DFT results

## Mn₅CuGe₂ (Amm2, #38)
r2SCAN results
net spin moment: 2.28 μB/atom

## Co5Al4Ge (P4/mmm)
PBEsol+SOC results
net spin moment: 0.13 μB/atom

## Ba₃FeSn₂O₉ (P3̄m1, #164), under uniaxial strain of +1.6% in the [112̄0] direction, other dimensions fixed
r2SCAN results
net spin moment: 0.27 μB/atom

## Fe₄CoNi₃ (P4mm, #99), (100) in-plane biaxial strain of +1%
LAK results
net spin moment: 1.89 μB/atom

## Fe₂CoNi (P4/mmm, #123), (110) in-plane biaxial strain of -1.5%
LDA results
net spin moment: 1.96 μB/atom

## Ti₆IrCo (I4/mmm, #139), +4.5% shear deformation between [110] and [001]
PBEsol results
net spin moment: 0.07 μB/atom

## Mn5CuBi3 (P63/mcm)
PBE results
net spin moment: 1.89 μB/atom

## Ti₅Co₄Al (P4/mmm, #123)
AM05 results
remark: doubtful
net spin moment: 0.18 μB/atom

## VTiMoS6 (P3m1), on the lattice of WTiMoS6
r2SCAN+rVV10 results
net spin moment: 0.11 μB/atom

## Fe₄Pt₃Ni (Pmmm, #47)
HSE06 results
net spin moment: 1.88 μB/atom

## Co₃Ag₂Cu (C2/m, #12)
vdW-DF-cx results
net spin moment: 0.82 μB/atom

## Er₂SbSe (R3̄m, #166)
BEEF-vdW results
net spin moment: 1.24 μB/atom

## IrFeBi₂O₈ (Cmmm, #65)
r2SCAN results
net spin moment: 0.46 μB/atom

## MnFeGe₂ (P4/mmm, #123), ε_biax = -2.25% in the (100) plane, all other strains zero
PBEsol results
net spin moment: 0.15 μB/atom

## CoNiFe₆ (Cmmm, #65), +4.5% shear deformation between [010] and [100]
PBEsol results
net spin moment: 2.05 μB/atom

## Ba₂FeNbO₆ (Fm3̄m, #225)
LAK results
net spin moment: 0.50 μB/atom

## Cu₈Ti₃ (C2/m, #12)
LDA results
net spin moment: 0.00 μB/atom

## Mn₄PAs₃ (Pm, #6), under uniaxial strain of +3.6% in the [001] direction, other dimensions fixed
PBEsol results
net spin moment: 0.78 μB/atom

## LuVF6 (Fm-3m)
v2-sregTM results
net spin moment: 0.25 μB/atom

## CoPd₃Fe₃ (R3m, #160)
PBEsol results
net spin moment: 1.57 μB/atom

## Fe₂Ga₂O₅ (P3̄m1, #164), antiferromagnetic order between adjacent (112̄0) planes
LDA results
net spin moment: 0.00 μB/atom

## CuAs₂O₆ (P1̄, #2)
r2SCAN results
net spin moment: 0.11 μB/atom

## CoPd5 (Cmmm), at 5 GPa
PBEsol results
net spin moment: 0.62 μB/atom

## L21 VCo₂Si
LDA results
net spin moment: 0.47 μB/atom